formula & space group & case & method & result \\
\hline
CsYSe$_4$ & P4/nbm & for T = 600 K & r2SCAN+rVV10 & cubic anharmonicity of the forces at classical thermal amplitudes as a percentage of the harmonic term 29; percentage of the inverse lifetime of heat-carrying phonons due to four-phonon collisions 12; coherences' conductivity κ$_C$ as a percentage of total lattice thermal conductivity 17 \\
perovskite CaZrS$_3$ & Pnma & for T = 600 K & DFT (r2SCAN) & cubic anharmonicity of the forces at classical thermal amplitudes as a percentage of the harmonic term 26; percentage of the inverse lifetime of heat-carrying phonons due to four-phonon collisions 21; coherences' conductivity κ$_C$ as a percentage of total lattice thermal conductivity 38 \\
Ca2CrTaO6 & P21/c & at 600 K & r2SCAN+U & cubic anharmonicity of the forces at classical thermal amplitudes as a percentage of the harmonic term 20; percentage of the inverse lifetime of heat-carrying phonons due to four-phonon collisions 11; coherences' conductivity κ$_C$ as a percentage of total lattice thermal conductivity 20 \\
NaGe$_3$P$_3$ & Pmc2$_1$ & for T = 300 K & DFT (r2SCAN) & cubic anharmonicity of the forces at classical thermal amplitudes as a percentage of the harmonic term 16; percentage of the inverse lifetime of heat-carrying phonons due to four-phonon collisions 12; coherences' conductivity κ$_C$ as a percentage of total lattice thermal conductivity 2 \\
triclinic NiV$_2$O$_6$ & - & for T = 600 K & r2SCAN+U & cubic anharmonicity of the forces at classical thermal amplitudes as a percentage of the harmonic term 21; percentage of the inverse lifetime of heat-carrying phonons due to four-phonon collisions 11; coherences' conductivity κ$_C$ as a percentage of total lattice thermal conductivity 25 \\
Cu2FeInSe4 & I-42m & at 300 K & DFT (r2SCAN) & cubic anharmonicity of the forces at classical thermal amplitudes as a percentage of the harmonic term 23; percentage of the inverse lifetime of heat-carrying phonons due to four-phonon collisions 18; coherences' conductivity κ$_C$ as a percentage of total lattice thermal conductivity 1 \\
GdZnAsO & P4/nmm & for T = 300 K & DFT (r2SCAN) & cubic anharmonicity of the forces at classical thermal amplitudes as a percentage of the harmonic term 18; percentage of the inverse lifetime of heat-carrying phonons due to four-phonon collisions 8; coherences' conductivity κ$_C$ as a percentage of total lattice thermal conductivity 2 \\
HoPdBi & F-43m & at 600 K & DFT (r2SCAN) & cubic anharmonicity of the forces at classical thermal amplitudes as a percentage of the harmonic term 24; percentage of the inverse lifetime of heat-carrying phonons due to four-phonon collisions 13; coherences' conductivity κ$_C$ as a percentage of total lattice thermal conductivity 2 \\
SrAg$_2$O$_4$ & I4$_1$/a & for T = 600 K & DFT (r2SCAN) & cubic anharmonicity of the forces at classical thermal amplitudes as a percentage of the harmonic term 23; percentage of the inverse lifetime of heat-carrying phonons due to four-phonon collisions 9; coherences' conductivity κ$_C$ as a percentage of total lattice thermal conductivity 6 \\
TaO$_2$ & I4$_1$/a & for T = 600 K & DFT (r2SCAN) & cubic anharmonicity of the forces at classical thermal amplitudes as a percentage of the harmonic term 22; percentage of the inverse lifetime of heat-carrying phonons due to four-phonon collisions 9 \\
Mg$_2$ZnN$_2$ & C2/m & for T = 600 K & DFT (r2SCAN) & cubic anharmonicity of the forces at classical thermal amplitudes as a percentage of the harmonic term 23; percentage of the inverse lifetime of heat-carrying phonons due to four-phonon collisions 16; coherences' conductivity κ$_C$ as a percentage of total lattice thermal conductivity 14 \\
BaNd2ZnO5 & I4/mcm & at 600 K & DFT (r2SCAN) & cubic anharmonicity of the forces at classical thermal amplitudes as a percentage of the harmonic term 22; percentage of the inverse lifetime of heat-carrying phonons due to four-phonon collisions 16; coherences' conductivity κ$_C$ as a percentage of total lattice thermal conductivity 33 \\
Sr$_2$FeTaO$_6$ & P2$_1$/c & for T = 300 K & r2SCAN+U & cubic anharmonicity of the forces at classical thermal amplitudes as a percentage of the harmonic term 14; percentage of the inverse lifetime of heat-carrying phonons due to four-phonon collisions 15; coherences' conductivity κ$_C$ as a percentage of total lattice thermal conductivity 21 \\
Mg$_3$CdO$_4$ & Cmmm & for T = 300 K & DFT (r2SCAN) & cubic anharmonicity of the forces at classical thermal amplitudes as a percentage of the harmonic term 15; percentage of the inverse lifetime of heat-carrying phonons due to four-phonon collisions 10; coherences' conductivity κ$_C$ as a percentage of total lattice thermal conductivity 6 \\
Cu$_2$WTe$_4$ & P-42m & for T = 300 K & r2SCAN+rVV10 & cubic anharmonicity of the forces at classical thermal amplitudes as a percentage of the harmonic term 19; percentage of the inverse lifetime of heat-carrying phonons due to four-phonon collisions 9; coherences' conductivity κ$_C$ as a percentage of total lattice thermal conductivity 1 \\
VSiO$_3$ & C2/c & for T = 600 K & r2SCAN+U & cubic anharmonicity of the forces at classical thermal amplitudes as a percentage of the harmonic term 19; percentage of the inverse lifetime of heat-carrying phonons due to four-phonon collisions 7; coherences' conductivity κ$_C$ as a percentage of total lattice thermal conductivity 7 \\